Calculated properties

According to r2SCAN with independent particles and HSE06's gap, at long wavelengths, foordite tin niobate has a Δn(ω→0) in the IPA of 0.221 and a long-wavelength refractive index (IPA) of 2.44.
At the r2SCAN with independent particles and HSE06's gap, at long wavelengths level, Ba3ZnMoO7 in Cmcm shows a Δn(ω→0) in the IPA of 0.002 and a long-wavelength refractive index (IPA) of 2.17.
At the r2SCAN+rVV10 with independent particles and HSE06's gap, at long wavelengths level, rhombohedral barium titanate shows a Δn(ω→0) in the IPA of 0.060 and a long-wavelength refractive index (IPA) of 2.23. In the lab, BaTiO3 (P4mm) shows a size of the birefringence of 0.07 (single crystal) and a refractive index of 2.365 (at 546 nm).
According to r2SCAN with independent particles and HSE06's gap, at long wavelengths, chalcopyrite silver aluminum sulfide has a Δn(ω→0) in the IPA of 0.058 and a long-wavelength refractive index (IPA) of 2.27. Experiment gives it a refractive index of 2.3 (chalcopyrite).
At the r2SCAN with independent particles and optB86b-vdW's gap, at long wavelengths level, Bi(NH2)Se in No. 71 shows a Δn(ω→0) in the IPA of 4.034 and a long-wavelength refractive index (IPA) of 4.38.
At the r2SCAN+rVV10 with independent particles and HSE06's gap, at long wavelengths level, Rb4Hg3Sn3F18 in C2/m shows a Δn(ω→0) in the IPA of 0.275 and a long-wavelength refractive index (IPA) of 1.70.
According to r2SCAN+rVV10 with independent particles and HSE06's gap, at long wavelengths, rock-salt barium sulfide has a Δn(ω→0) in the IPA of 0.000 and a long-wavelength refractive index (IPA) of 2.10. Experiment gives it a refractive index of 2.155 (at 589 nm, 298 K).
At the r2SCAN with independent particles and HSE06's gap, at long wavelengths level, Hg3SnF6 (mercury tin fluoride) in No. 14 shows a Δn(ω→0) in the IPA of 0.551 and a long-wavelength refractive index (IPA) of 1.92.
At the r2SCAN+rVV10 with independent particles and HSE06's gap, at long wavelengths level, KCu3Te2 in C2/m shows a Δn(ω→0) in the IPA of 0.085 and a long-wavelength refractive index (IPA) of 2.97.
According to r2SCAN with independent particles and HSE06's gap, at long wavelengths, titanyl sulfate in No. 62 has a Δn(ω→0) in the IPA of 0.132 and a long-wavelength refractive index (IPA) of 1.85.
At the r2SCAN with independent particles and r2SCAN's gap, at long wavelengths level, AuSiSb in R3m shows a Δn(ω→0) in the IPA of 0.444 and a long-wavelength refractive index (IPA) of 3.37.
According to r2SCAN with independent particles and HSE06's gap, at long wavelengths, β-stannous pyrophosphate has a Δn(ω→0) in the IPA of 0.048 and a long-wavelength refractive index (IPA) of 1.80.
At the r2SCAN with independent particles and HSE06's gap, at long wavelengths level, AgMoO2(AsO4) in No. 61 shows a Δn(ω→0) in the IPA of 0.169 and a long-wavelength refractive index (IPA) of 2.09.
According to r2SCAN with independent particles and HSE06's gap, at long wavelengths, Ba2MgMoN4 in I-4 has a Δn(ω→0) in the IPA of 0.142 and a long-wavelength refractive index (IPA) of 2.43.
According to r2SCAN+rVV10 with independent particles and HSE06's gap, at long wavelengths, In2ZrBr6 (indium zirconium bromide) in No. 148 has a Δn(ω→0) in the IPA of 0.099 and a long-wavelength refractive index (IPA) of 2.24.
At the r2SCAN with independent particles and HSE06's gap, at long wavelengths level, SrCa2Mg6N6 (strontium calcium magnesium nitride) in No. 164 shows a Δn(ω→0) in the IPA of 0.083 and a long-wavelength refractive index (IPA) of 2.22.